According to DFT (r2SCAN), TlI-type TlBr has a density of 6.900 g/cm³, a nearest-neighbor distance averaged over all atoms of 3.135 Å, a unit-cell parameter a of 4.399 Å, a c-axis lattice parameter of 4.994 Å and a mean bond length between the Tl site and its 7 nearest neighbours of 3.426 Å. Measurements on TlBr (cubic, Pm-3m) find a density of 7.56 g/cm³ (298 K).
According to DFT (PBEsol), RbAu3BrICl2 in P4/mmm has a density of 7.367 g/cm³, a nearest-neighbor distance averaged over all atoms of 2.802 Å, a unit-cell parameter a of 5.603 Å and a mean bond length between the Au site and its 6 nearest neighbours of 3.009 Å.
According to DFT-LDA, rhombohedral LuIn$_2$GaO$_6$ in #146 has a density of 8.086 g/cm³, a nearest-neighbor distance averaged over all atoms of 2.036 Å, a unit-cell parameter a of 5.363 Å, a c-axis lattice parameter of 14.11 Å and a mean bond length between the Lu site and its 6 nearest neighbours of 2.184 Å.
At the r²SCAN+D3(BJ) level, trigonal TiPtSSe$_3$ in #156 shows a density of 6.660 g/cm³, a nearest-neighbor distance averaged over all atoms of 2.490 Å, a unit-cell parameter a of 3.605 Å, a c-axis lattice parameter of 11.34 Å and a mean bond length between the Ti site and its 6 nearest neighbours of 2.515 Å.
According to DFT (PBE), Hf2ZrGeO8 in Amm2 has a density of 7.953 g/cm³, a nearest-neighbor distance averaged over all atoms of 1.968 Å, a unit-cell parameter a of 3.625 Å, a unit-cell parameter b of 6.918 Å, a c-axis lattice parameter of 10.81 Å and a mean bond length between the Ge site and its 4 nearest neighbours of 1.914 Å.
At the DFT (PBE) level, TiZrN2 in P-6m2 shows a density of 6.380 g/cm³, a nearest-neighbor distance averaged over all atoms of 2.198 Å, a unit-cell parameter a of 3.076 Å, a c-axis lattice parameter of 5.308 Å and a mean bond length between the Ti site and its 6 nearest neighbours of 2.178 Å.
At the DFT-LDA level, trigonal PtZnSb$_2$ in #164 shows a density of 10.04 g/cm³, a nearest-neighbor distance averaged over all atoms of 2.654 Å, a unit-cell parameter a of 4.351 Å, a c-axis lattice parameter of 5.087 Å and a mean bond length between the Sb site and its 6 nearest neighbours of 2.817 Å.
According to DFT (PBEsol), orthorhombic ordered Zr$_{0.25}$Ti$_{0.75}$Si$_2$ in #25 has a density of 4.379 g/cm³, a nearest-neighbor distance averaged over all atoms of 2.506 Å, a unit-cell parameter a of 3.556 Å, a unit-cell parameter b of 3.579 Å, a c-axis lattice parameter of 13.69 Å and a mean bond length between the Zr site and its 10 nearest neighbours of 2.773 Å.
According to DFT (PBEsol), cubic ordered Ba$_{0.5}$Ca$_{0.5}$NbO$_3$ in #225 has a density of 5.811 g/cm³, a nearest-neighbor distance averaged over all atoms of 2.184 Å, a unit-cell parameter a of 8.067 Å and a mean bond length between the Ca site and its 12 nearest neighbours of 2.852 Å.
At the DFT (PBEsol) level, wurtzite Si$_{0.5}$Ge$_{0.5}$ in #186 shows a density of 3.946 g/cm³, a nearest-neighbor distance averaged over all atoms of 2.393 Å, a unit-cell parameter a of 3.899 Å, a c-axis lattice parameter of 6.440 Å and a shortest Si nearest-neighbor distance of 2.393 Å.
At the DFT (PBE) level, cubic CuInIr$_4$O$_8$ in #216 (uniaxial [110] strain of +1.2%) shows a density of 10.10 g/cm³, a nearest-neighbor distance averaged over all atoms of 2.099 Å, a d$_{min}$(Ir–first shell) of 2.078 Å, a longest Ir–X distance (X = first-shell neighbor) of 2.098 Å and an average lateral strain of -0.464 %.
At the DFT (PBEsol) level, hexagonal SrPbSn in #194 shows a density of 6.839 g/cm³, a nearest-neighbor distance averaged over all atoms of 3.119 Å, a unit-cell parameter a of 4.704 Å, a c-axis lattice parameter of 20.95 Å and a mean bond length between the Pb site and its 7 nearest neighbours of 3.313 Å.
At the DFT (PBE) level, orthorhombic ordered Ti$_{0.25}$Zr$_{0.5}$Hf$_{0.25}$Si in #25 shows a density of 6.231 g/cm³, a nearest-neighbor distance averaged over all atoms of 2.678 Å, a unit-cell parameter a of 3.812 Å, a unit-cell parameter b of 7.565 Å, a c-axis lattice parameter of 4.817 Å and a mean bond length between the Hf site and its 12 nearest neighbours of 2.928 Å.
At the DFT (PBEsol) level, GeYSbS4 in I-4m2 shows a density of 4.335 g/cm³, a nearest-neighbor distance averaged over all atoms of 2.682 Å, a unit-cell parameter a of 5.423 Å, a c-axis lattice parameter of 10.72 Å and a mean bond length between the Y site and its 6 nearest neighbours of 2.709 Å.
According to PBE+D3(BJ), monoclinic TaSnTe$_4$ in #10 has a density of 7.665 g/cm³, a nearest-neighbor distance averaged over all atoms of 2.819 Å, a unit-cell parameter a of 6.281 Å, a unit-cell parameter b of 3.772 Å, a c-axis lattice parameter of 7.421 Å and a conventional unit cell angle β of 93.42 degrees.
At the DFT (PBEsol) level, GeWO5 in I4mm shows a density of 4.934 g/cm³, a nearest-neighbor distance averaged over all atoms of 1.808 Å, a unit-cell parameter a of 5.064 Å, a c-axis lattice parameter of 8.830 Å and a mean bond length between the Ge site and its 5 nearest neighbours of 1.813 Å.
According to DFT (PBE), trigonal CoPdGe in #156 has a density of 9.376 g/cm³, a nearest-neighbor distance averaged over all atoms of 2.484 Å, a unit-cell parameter a of 2.868 Å, a c-axis lattice parameter of 5.919 Å and a mean bond length between the Ge site and its 12 nearest neighbours of 2.693 Å.
According to PBE+D3(BJ), tetragonal PbSnO$_2$ in #119 has a density of 7.869 g/cm³, a nearest-neighbor distance averaged over all atoms of 2.240 Å, a unit-cell parameter a of 7.849 Å and a c-axis lattice parameter of 9.807 Å.
According to DFT (PBEsol), monoclinic ordered Ga$_{0.5}$Al$_{0.5}$P in #8 has a density of 3.246 g/cm³, a nearest-neighbor distance averaged over all atoms of 2.358 Å, a unit-cell parameter a of 14.31 Å, a unit-cell parameter b of 3.848 Å, a c-axis lattice parameter of 9.192 Å and a conventional unit cell angle β of 105.8 degrees.
At the DFT (r2SCAN) level, Sn in Pm-3m shows a density of 6.883 g/cm³, a nearest-neighbor distance averaged over all atoms of 3.059 Å, a unit-cell parameter a of 3.059 Å and a mean bond length between the Sn site and its 6 nearest neighbours of 3.059 Å. Experiment gives Sn (white tin (β, body-centred tetragonal), I41/amd) a density of 7.3 g/cm³.
According to DFT (PBE), tetragonal ZrWN$_2$ in #123 has a density of 11.30 g/cm³, a nearest-neighbor distance averaged over all atoms of 2.232 Å, a unit-cell parameter a of 3.159 Å, a c-axis lattice parameter of 4.464 Å and a mean bond length between the Zr site and its 6 nearest neighbours of 2.233 Å.
At the DFT (PBEsol) level, trigonal TaSi$_3$C$_4$ in #156 shows a density of 5.750 g/cm³, a nearest-neighbor distance averaged over all atoms of 1.917 Å, a unit-cell parameter a of 3.146 Å, a c-axis lattice parameter of 10.55 Å and a mean bond length between the Ta site and its 4 nearest neighbours of 2.063 Å.
According to DFT (PBEsol), trigonal ordered PbGe$_{0.5}$Si$_{0.5}$O$_4$ in #156 has a density of 3.622 g/cm³, a nearest-neighbor distance averaged over all atoms of 1.799 Å, a unit-cell parameter a of 5.664 Å, a c-axis lattice parameter of 10.61 Å and a mean bond length between the Pb site and its 4 nearest neighbours of 1.996 Å.
According to DFT (PBE), trigonal In$_3$Ga$_2$ScN$_6$ in #156 has a density of 5.884 g/cm³, a nearest-neighbor distance averaged over all atoms of 2.061 Å, a unit-cell parameter a of 3.455 Å, a c-axis lattice parameter of 16.73 Å and a mean bond length between the Sc site and its 4 nearest neighbours of 2.102 Å.